r²SCAN run on CaMg [Pm-3m] finished: net spin moment = 0.0 μ_B/atom